According to r2SCAN-D4/SMD//B3LYP-D4, the aqueous cleavage of the Si-Si bond of SiF3-SiH3 (a cluster model of silicon) by F⁻ (3 further explicit waters, etchant at 1 mol/L, associative path) (remark: this method missed its lab check) has an effective activation Gibbs energy at 25 °C (maximum rise above the lowest preceding minimum, reactants included) of 66.9 kJ mol⁻¹ and a log10 of the Eyring rate constant per bond (s⁻¹) at 25 °C and 1 M etchant of 1.1.
According to LC-ωPBE-D3(BJ)/SMD//B3LYP-D4, water-induced Si–O bond scission in aqueous SiF$_3$-OSiH$_3$ (a molecular model of SiO$_2$) (microsolvated by 3 additional waters, in pure water, associative channel, not the lowest located) (remark: this method missed its lab check) has an effective activation Gibbs energy at 25 °C (maximum rise above the lowest preceding minimum, reactants included) of 35.2 kJ mol⁻¹.
At the ωB97M-V/SMD//B3LYP-D4 level, the reaction Si(SiH$_3$)$_2$(OH)-SiH$_3$ + H2O (Si-Si cleavage, aqueous, Si cluster model) (3 additional explicit water molecules, pure water, direct pathway without an adduct, not the lowest path found) (remark: this method missed its lab check) shows an effective activation Gibbs energy at 25 °C (maximum rise above the lowest preceding minimum, reactants included) of 108.4 kJ mol⁻¹.
According to ωB97M-V/C-PCM//B3LYP-D4, the aqueous cleavage of the Si-Si bond of SiH2(OH)-SiH2BH3⁻ (a cluster model of boron-doped silicon) by F⁻ (extra explicit waters: 3, etchant: 1 M, mechanism: associative) (remark: this method missed its lab check; continuum solvation is poor at so high a charge) has an effective activation Gibbs energy at 25 °C (maximum rise above the lowest preceding minimum, reactants included) of 120.8 kJ mol⁻¹ and a log10 of the Eyring rate constant per bond (s⁻¹) at 25 °C and 1 M etchant of -8.4.
According to DLPNO-CCSD(T)/CBS//B3LYP-D4 plus ωB97M-V/SMD solvation, the aqueous oxidation of the Si-Sn bond of SiH2(OH)-SnH3 (a cluster model of SiGeSn) by HO2⁻ (3 further explicit waters, etchant at 1 mol/L, multistep oxidation) (remark: this method missed its lab check) has an effective activation Gibbs energy at 25 °C (maximum rise above the lowest preceding minimum, reactants included) of 36.7 kJ mol⁻¹ and a log10 of the Eyring rate constant per bond (s⁻¹) at 25 °C and 1 M etchant of 6.4.
At the r2SCAN-D4/SMD//B3LYP-D4 level, aqueous Si–Si bond cleavage in Si(SiH$_3$)F$_2$-SiH$_3$ (a cluster model of silicon) by H2O with the assistance of HF (extra explicit waters: 3, etchant: 1 M, mechanism: associative) (remark: this method missed its lab check) shows an effective activation Gibbs energy at 25 °C (maximum rise above the lowest preceding minimum, reactants included) of 89.5 kJ mol⁻¹ and a log10 of the Eyring rate constant per bond (s⁻¹) at 25 °C and 1 M etchant of -2.9.
At the LC-ωPBE-D3(BJ)/SMD//B3LYP-D4 level, the aqueous cleavage of the Ge-S bond of Ge(OH)3-SGeH3 (a cluster model of sulfur-passivated germanium) by F⁻ (3 further explicit waters, etchant at 1 mol/L, associative path) (remark: this method missed its lab check) shows an effective activation Gibbs energy at 25 °C (maximum rise above the lowest preceding minimum, reactants included) of 57.4 kJ mol⁻¹ and a log10 of the Eyring rate constant per bond (s⁻¹) at 25 °C and 1 M etchant of 2.7.
At the LC-ωPBE-D3(BJ)/SMD//B3LYP-D4 level, the aqueous cleavage of the Si-O bond of SiF2-O in the ring SiF2O(SiH2O)4 (a cluster model of SiO2) by HF2⁻ (extra explicit waters: 3, etchant: 1 M, mechanism: associative) (remark: this method missed its lab check) shows an effective activation Gibbs energy at 25 °C (maximum rise above the lowest preceding minimum, reactants included) of 34.6 kJ mol⁻¹ and a log10 of the Eyring rate constant per bond (s⁻¹) at 25 °C and 1 M etchant of 6.7.
According to PBE0-D3(BJ)/SMD//B3LYP-D4, the aqueous cleavage of the Si-Si bond of SiH2(OH)-SiF3 (a cluster model of silicon) by OH⁻ (3 further explicit waters, etchant at 1 mol/L, associative path) (remark: this method missed its lab check) has an effective activation Gibbs energy at 25 °C (maximum rise above the lowest preceding minimum, reactants included) of 49.1 kJ mol⁻¹ and a log10 of the Eyring rate constant per bond (s⁻¹) at 25 °C and 1 M etchant of 4.2.
According to DLPNO-CCSD(T)/CBS//B3LYP-D4 plus ωB97M-V/SMD solvation, the aqueous-phase reaction of OH⁻ with SiH$_2$(OH)-SiH$_3$ (Si cluster model) that breaks the Si-Si bond (extra explicit waters: 3, etchant: 1 M, mechanism: associative) (remark: this method missed its lab check) has an effective activation Gibbs energy at 25 °C (maximum rise above the lowest preceding minimum, reactants included) of 58.5 kJ mol⁻¹ and a log10 of the Eyring rate constant per bond (s⁻¹) at 25 °C and 1 M etchant of 2.5.
According to ωB97M-V/SMD//B3LYP-D4, the Si(SiH$_3$)(OH)$_2$-H + H$_2$O$_2$ reaction (aqueous Si-H oxidation, cluster model of Si) (3 more waters included explicitly, 1 mol dm⁻³ etchant, oxidation proceeds stepwise) (remark: this method missed its lab check) has an effective activation Gibbs energy at 25 °C (maximum rise above the lowest preceding minimum, reactants included) of 122.9 kJ mol⁻¹, a log10 of the Eyring rate constant per bond (s⁻¹) at 25 °C and 1 M etchant of -8.7 and a log_10 of the per-bond second-order Eyring rate constant (M⁻¹ s⁻¹) at 25 °C in the dilute limit of -8.7.
At the r2SCAN-D4/SMD//B3LYP-D4 level, the aqueous cleavage of the Si-C bond of Si(OH)3-CH=CH2 (a cluster model of a low-k film, as made or after a plasma) by HF (3 additional explicit H₂O, etchant at 1 mol L⁻¹, alternative pathway (direct, no adduct) rather than the lowest found) (remark: this method missed its lab check) shows an effective activation Gibbs energy at 25 °C (maximum rise above the lowest preceding minimum, reactants included) of 121.1 kJ mol⁻¹.